Simulation summary

β-PbO$_{2}$, vanadium atom occupying a Pb lattice site, 1 of 8 replaced by DFT (PBEsol) → ΔE$_{sub}$ -4.53 eV
Ba5Ga5Si in P-6m2, Ge substituting for Si, 1 in 4 by DFT (r2SCAN) (remark: doubtful) → density of states N(E) averaged over approximately E$_{F}$ ± 0.4 eV 0.337 states/eV per atom
ZrAu$_{2}$ in I4/mmm, point defect Cu$_{\mathrm{Au}}$, 1 of 18 replaced by DFT (PBEsol) → density of states N(E) averaged over approximately E$_{F}$ ± 0.4 eV 0.504 states/eV per atom
HfPt$_{2}$S$_{2}$Se$_{4}$ in C2/m, sheet, 1L by rVV10 → VBM depth below vacuum 5.69 eV
Ca$_{3}$Sn in P6$_{3}$/m by MVS → density of states N(E) averaged over approximately E$_{F}$ ± 0.4 eV 0.356 states/eV per atom
Cs2PbF6 in P-3m1, (11-20) surface, 9.6 Å film by DFT (PBEsol) → γ$_{surf}$ 0.24 J/m^2
KGa$_{3}$ in F222, point defect Hg$_{\mathrm{Ga}}$ (6-fold site), 1 of 18 replaced by DFT (r2SCAN) → calculated largest eigenvalue gap in the neighborhood of the Fermi level 0.237 eV, calculated HOMO-LUMO gap 0.000 eV
Rb4Mg2IClBr6 in C2/m by LC-ωPBE (remark: doubtful: it includes the strain energy of another functional's geometry) → ΔH$_{mix}$ relative to Rb$_{2}$MgClBr$_{3}$ (Immm) and Rb$_{2}$MgIBr$_{3}$ (Immm) 0.423 meV atom⁻¹
RuTlF$_{6}$ in R-3, point defect Pd$_{\mathrm{Ru}}$, 1 of 4 replaced by DFT (PBEsol) → net magnetic moment of the simulation cell (spin only) 8 μ_B, largest atomic spin magnetic moment 1.637 μ_B
Sr$_{2}$Li$_{2}$CuAgO$_{4}$ in C2 by SevenNet-0 (machine-learned potential) → formation energy per atom -1.65 eV per atom
Co2AgAl in P-6m2, (11-20) surface, 5.3 Å film by DFT (r2SCAN) → density of states N(E) averaged over approximately E$_{F}$ ± 0.2 eV 0.562 states/eV per atom, degree of spin polarisation around E$_{F}$ -30.67 %, largest atomic spin magnetic moment 1.835 μ_B
VIr$_{3}$ in P6$_{3}$/mmc by r2SCAN+SOC → formation energy per atom -0.55 eV per atom
HgSe, neutral point defect v$_{\mathrm{Hg}}$ in a sheet, 32-atom host supercell by HSE03 → VBM depth below vacuum 5.73 eV
Ti$_{5}$Ru$_{3}$, (110) film, thickness ~9 Å, Mn replacing the outermost Ru atoms by SOGGA → WF 4.36 eV
NiAl$_{2}$O$_{4}$ in Fd-3m by DFT (r2SCAN) → formation energy per atom -2.57 eV per atom; vs observed: formation enthalpy = -1920.5 kJ/mol (cubic, 298 K)
Sr3NiAu in C2/m by hybrid DFT (HSE06) → density of states N(E) averaged over approximately E$_{F}$ ± 0.2 eV 0.704 states/eV per atom
corundum-type V$_{2}$O$_{3}$ by rVV10 → density of states N(E) averaged over approximately E$_{F}$ ± 0.4 eV 0.739 states/eV per atom, degree of spin polarisation around E$_{F}$ 49.30 %, largest atomic spin magnetic moment 1.139 μ_B; vs observed: ordered moment = 1.2 μB (for V)
LaPd$_{4}$Sn$_{2}$ in P4$_{2}$/mnm, (100) surface, 12.0 Å thick film by DFT (PBEsol) → γ$_{surf}$ 1.45 J/m^2
ScPtNiGa in P-6m2, (11-20) surface, 6.2 Å thick film by DFT (PBEsol) → WF 4.26 eV
Y$_{2}$Sc$_{4}$Al$_{3}$InN$_{10}$ in C2/m by DFT (LDA) → directional harmonic mean hole mass ⟨1/m$_{h}$*⟩⁻¹ 0.506 m_e
ScHf$_{2}$N$_{3}$ in P-3m1, (10-10) surface, 5.5 Å thick film by SOGGA (remark: doubtful: it includes the strain energy of another functional's geometry) → γ$_{surf}$ 3.40 J/m^2
Hf5TaC2 in P3m1, neutral H interstitial, 32-atom cell by DFT (PBEsol) → density of states N(E) averaged over approximately E$_{F}$ ± 0.4 eV 0.758 states/eV per atom
TaPt$_{2}$SSe$_{5}$ in Cm, sheet, 1L by r2SCAN+D3(BJ) → cleavage energy E$_{cl}$ 0.42 J/m^2
HfZrCSi in P4/mmm, (110) surface, 7.5 Å thick film by DFT (r2SCAN) → average nearest-neighbor distance 2.400 angstrom, distance between the top and bottom atomic planes of the slab 5.978 angstrom, minimum interatomic distance 2.245 angstrom